Calculated properties

A sheet of CdGeBr6 (space group R3) (3 layers) was studied in PBE+D3(BJ) (remark: doubtful), where its VBM depth below vacuum equals 6.87 eV.
CdB2H8 (space group No. 102) was studied in DFT-PBEsol, where its computed band gap equals 3.63 eV.
Within r2SCAN+D4, In8AlGaSb10 (space group Cm) (remark: doubtful: it includes the strain energy of another functional's geometry) is found to have a formation energy referenced to the Imm2 phases of In4GaSb5 and In4AlSb5 of 0.194 meV atom⁻¹.
Within DFT-PBEsol, the point defect H_i⁰ in stishovite (SiO2) (space group No. 136) (24-atom host supercell) is found to have a maximum host-atom displacement Δr_max of 0.205 Å.